First-principles data

r2SCAN+rVV10 gives monoclinic Mo1 Se2 Te10 Ti4 W1 [Cm] a shortest distance from Te to its first shell of neighbours of 2.723 Å and a longest distance from Te to its first shell of neighbours of 2.802 Å.

r2SCAN meta-GGA predicts that orthorhombic Ge3 Se1 Te2 [Pmmn] (+2.4% [100] uniaxial strain) (remark: doubtful) has a shortest distance from Te to its first shell of neighbours of 2.835 Å and a longest distance from Te to its first shell of neighbours of 3.198 Å.